Simulation summary

At the r²SCAN with spin–orbit coupling level, C24H22Br6N4O2Pt (P-1, no. 2) shows a valence-band spin splitting of 0.00 meV, a linear-in-k valence-band spin-splitting parameter of 0.00 eV Å, a spin-orbit-induced spin splitting in the conduction band of 0.00 meV and a conduction-band spin-splitting coefficient α of 0.00 eV Å. According to DFT (r2SCAN), AlIrZr2 (P21/m, no. 11) has a nearest-neighbour Ir–Al distance of 2.72 Å and a nearest-neighbour Zr–Ir distance of 2.73 Å. According to DFT (r2SCAN), Ta5Ga3 (I4/mcm) has a mean Bader atomic volume of tantalum of 16.6 Å^3 and a mean Bader atomic volume of gallium of 16.6 Å^3. At the hybrid DFT (HSE06) level, BaP3 (C2/m, no. 12) shows a theoretical band gap of 0.49 eV. At the r²SCAN+rVV10 level, BaIn3Bi4 (C2/m) shows a lightness (L*) of 85, an a* value of 1, a b* of 1 and a chroma C* of 2. At the DFT (r2SCAN) level, WIn2BiO8 (Cmmm, no. 65) shows a lightness (L*) of 47, an a* value of 0.00, a b* of -6 and a chroma C* of 6. According to DFT (r2SCAN), AlZn2La3 (P-3m1, no. 164) has a lightness (L*) of 82, an a* value of -3, a b* of -2 and a chroma C* of 4. At the r²SCAN+rVV10 shifted to the HSE06 gap level, C4H6ClCuN10 (P2/c, no. 13) shows a long-wavelength refractive index of 2.01, a high-frequency relative permittivity of 4.05, a long-wavelength refractive-index anisotropy of 0.385, a birefringence at 589 nm of 0.699, a direct absorption onset at α = 1 μm⁻¹ of 1.56 eV and a theoretical blueshift of the absorption onset from the bandgap of 0.16 eV. At the DFT (r2SCAN) level, HfSiP (P4/nmm, no. 129) shows a theoretical band gap of 0.00 eV. According to r²SCAN+rVV10 shifted to the HSE06 gap, SrRa2Cl6 (Immm, no. 71) has a long-wavelength refractive index of 1.70, a high-frequency relative permittivity of 2.88, a refractive index n (λ = 589 nm) of 1.72, a long-wavelength refractive-index anisotropy of 0.003, a birefringence at 589 nm of 0.004 and a νd of 49. At the DFT (r2SCAN) level, In2AuPt2 (Immm, no. 71) shows a bare Drude plasma energy of 6.30 eV, a minimum Drude plasma frequency over polarization directions of 6.18 eV, a lowest plasmon energy of 11.22 eV, a localised surface plasmon Q factor (−ε1/ε2) for 633 nm light of 0.14, a percentage of solar radiation absorbed by an opaque slab of 34 % and a luminous transmittance of a 10 nm thick film of 31 %. According to r²SCAN+rVV10 shifted to the HSE06 gap, C12H13NO6 (P-1, no. 2) has a direct absorption onset at α = 1 μm⁻¹ of 3.74 eV, a theoretical blueshift of the absorption onset from the bandgap of 0.06 eV, a direct absorption onset at α = 10 μm⁻¹ of 3.88 eV, a direct optical absorption coefficient α at λ = 589 nm of 0.00 per μm and a η_max of an ideal 0.5 μm thick solar cell (direct transitions only) of 0.4 %.